1. BaTb2ZnO5 in Pnma: r2SCAN meta-GGA maximum phonon frequency 611 cm^-1, average phonon wavenumber 273 cm^-1, Debye temp. (from avg. phonon frequency) 523 K, largest gap in the phonon spectrum 0 cm^-1, zero-point energy 50.7 meV atom⁻¹, cV(298 K) 0.316 J g⁻¹ K⁻¹
2. AgNiF3 in Cmcm, no. 63: r2SCAN+U maximum phonon frequency 525 cm^-1, highest Γ-point LO phonon wavenumber 525 cm^-1, average phonon wavenumber 233 cm^-1, Debye temp. (from avg. phonon frequency) 446 K, largest gap in the phonon spectrum 14 cm^-1, zero-point energy 43.2 meV atom⁻¹